Simulation summary

HSE06 on r2SCAN geometries gives an O atom (bonded to 1 In, 1 Ga and 1 Zn; 2.93 Å from the defect) at interstitial H (charge -1; as H on metal; nearest metals In at 1.9 Å, In at 1.9 Å, In at 2.9 Å, Zn at 3.3 Å and Ga at 3.4 Å) in amorphous In-Ga-Zn-O (In:Ga:Zn = 2:1:1) (remark: such values missed their lab check; a learned potential made the glass; usually not the lowest form at this charge) a nuclear quadrupole coupling constant C_Q of ¹⁷O of 5.09 MHz. LAK on r2SCAN geometries predicts that an O atom (bonded to 3 In and 1 Zn; 3.98 Å from the defect) at an O vacancy holding two H (charge 0; as two H on metals; the missing O was bonded to 2 In and 1 Ga; nearest metals Ga at 1.7 Å, In at 2.0 Å, In at 2.4 Å, Ga at 3.3 Å and Zn at 3.8 Å) in underdense amorphous InGaZnO4 of density 4.75 g/cm³ (remark: such values missed their lab check; a learned potential made the glass) has a nuclear quadrupole coupling constant C_Q of ¹⁷O of 0.81 MHz. r²SCAN gives an O atom (bonded to 1 In and 3 Zn; 3.69 Å from the defect) at interstitial H (charge -1; as H on metal; nearest metals Zn at 1.7 Å, In at 1.8 Å, Zn at 2.5 Å, In at 2.8 Å and Zn at 3.3 Å) in amorphous oxide of In and Zn in the atomic ratio 1:1 (remark: such values missed their lab check; a learned potential made the glass; usually not the lowest form at this charge) a nuclear quadrupole coupling constant C_Q of ¹⁷O of 2.06 MHz and an asymmetry parameter η of the electric field gradient tensor of 0.85. r²SCAN predicts that an O atom (bonded to 2 In and 2 Ga at 1.88 to 2.40 Å) in amorphous oxide of In and Ga in the atomic ratio 1:5 (pristine structure from quench run 2) (remark: such values missed their lab check; a learned potential made the glass) has a nuclear quadrupole coupling constant C_Q of ¹⁷O of -4.09 MHz and an asymmetry parameter η of the electric field gradient tensor of 0.84. LAK on r2SCAN geometries predicts that an O atom (neighbours Ga at 1.91 Å (which has 4 O), In at 2.14 Å (5 O), In at 2.14 Å (5 O); 2.58 Å from the defect) at an O vacancy (charge +2; the missing O was bonded to 3 In; nearest metals In at 2.1 Å, In at 2.2 Å, In at 2.6 Å, In at 2.7 Å and Zn at 3.6 Å) in amorphous In-Ga-Zn-O (In:Ga:Zn = 3:1:2) (remark: such values missed their lab check; a learned potential made the glass; the sign means little, as η is near 1) has a nuclear quadrupole coupling constant C_Q of ¹⁷O of -4.47 MHz and an asymmetry parameter η of the electric field gradient tensor of 0.90. r²SCAN predicts that an O atom (bonded to 3 In and 1 Ga at 1.86 to 2.32 Å) in amorphous oxide of In and Ga in the atomic ratio 1:1 (pristine structure from quench run 1) (remark: such values missed their lab check; a learned potential made the glass) has a nuclear quadrupole coupling constant C_Q of ¹⁷O of -2.75 MHz and an asymmetry parameter η of the electric field gradient tensor of 0.35. HSE06 on r2SCAN geometries gives an O atom (bonded to 1 In and 2 Ga; 3.76 Å from the defect) at interstitial H (charge -1; as a hydroxyl; nearest metals Ga at 2.7 Å, In at 2.7 Å, In at 2.8 Å, In at 2.9 Å and In at 3.1 Å) in amorphous In-Ga-Zn oxide (In:Ga:Zn = 2:2:1) (remark: such values missed their lab check; a learned potential made the glass; metals trap two of the electrons, and in HSE06 such forms are almost never as stable as charge +1) a nuclear quadrupole coupling constant C_Q of ¹⁷O of 4.73 MHz. r²SCAN gives an O atom (of a hydroxyl; neighbours In at 2.13 Å (which has 6 O), In at 2.22 Å (6 O); H at 0.991 Å; 0.99 Å from the defect) at interstitial H (charge -1; as a hydroxyl; nearest metals In at 2.6 Å, Zn at 2.7 Å, In at 2.7 Å, In at 2.7 Å and Zn at 2.8 Å) in amorphous In-Zn oxide (In:Zn = 2:1) (remark: such values missed their lab check; a learned potential made the glass; it may ionize in a larger cell; metals trap two of the electrons, and in HSE06 such forms are almost never as stable as charge +1) a nuclear quadrupole coupling constant C_Q of ¹⁷O of -4.65 MHz and an asymmetry parameter η of the electric field gradient tensor of 0.27. r²SCAN gives an O atom (bonded to 2 In, 1 Ga and 1 Zn; 2.72 Å from the defect) at an O vacancy (charge +2; the missing O was bonded to 1 In, 1 Ga and 1 Zn; nearest metals In at 2.3 Å, Zn at 2.5 Å, Ga at 2.7 Å, In at 3.4 Å and In at 3.5 Å) in amorphous In-Ga-Zn-O (In:Ga:Zn = 1:1:4) (remark: such values missed their lab check; a learned potential made the glass) a nuclear quadrupole coupling constant C_Q of ¹⁷O of 2.78 MHz and an asymmetry parameter η of the electric field gradient tensor of 0.61. HSE06 on r2SCAN geometries gives an O atom (bonded to 4 Zn; to 3 Zn without the defect; 2.80 Å from the defect) at interstitial H (charge -1; as H on metal; nearest metals Zn at 1.6 Å, Zn at 1.7 Å, Zn at 3.2 Å, Zn at 3.2 Å and Zn at 3.2 Å) in amorphous oxide of Ga and Zn in the atomic ratio 1:5 (remark: such values missed their lab check; a learned potential made the glass; usually not the lowest form at this charge) a nuclear quadrupole coupling constant C_Q of ¹⁷O of 4.08 MHz. r²SCAN gives an O atom (bonded to 2 In and 2 Zn at 1.92 to 2.17 Å) in amorphous In-Ga-Zn-O (In:Ga:Zn = 4:2:3) (pristine structure from quench run 2) (remark: such values missed their lab check; a learned potential made the glass) a nuclear quadrupole coupling constant C_Q of ¹⁷O of 0.74 MHz and an asymmetry parameter η of the electric field gradient tensor of 0.60. LAK on r2SCAN geometries predicts that an O atom (bonded to 3 In; 3.33 Å from the defect) at interstitial H (charge -1; as H on metal; nearest metals In at 1.8 Å, In at 2.0 Å, In at 2.8 Å, In at 3.2 Å and In at 3.3 Å) in In2O3 (amorphous) (remark: such values missed their lab check; a learned potential made the glass; usually not the lowest form at this charge) has a nuclear quadrupole coupling constant C_Q of ¹⁷O of 4.62 MHz.